Calculated properties

Ru(acac)2(CO)₂* → Ru(CH₃C(O)CHC(CH₂)O)(acac)(CO)₂* + H* on Ru(10-15) with 5.9 CO nm⁻² preadsorbed, 1.69 nm² cell, acac: acetylacetonate by rev-vdW-DF2 (remark: this method missed its lab check on clean surfaces' barriers) → forward activation barrier from the adsorbed reactant 0.76 eV
H₂O* dissociation to OH* and H* on the PhEt-covered Mo(110) surface (1.7 PhEt/nm²), 1.75 nm² cell, PhEt: ethylbenzene by optB88-vdW//rev-vdW-DF2 (remark: the same calculation in rev-vdW-DF2 missed its lab check on clean surfaces' barriers; the search may have missed a lower arrangement of the layer) → forward activation barrier from the adsorbed reactant 0.51 eV, reverse activation barrier from the separately adsorbed products 1.90 eV